{"compound": "Bi₂InSbTe₆", "space_group": "#6", "system": "isolated sheet, 2 layers thick", "method": "PBE+D3(BJ)", "remark": "doubtful", "ionisation energy [eV]": 5.10}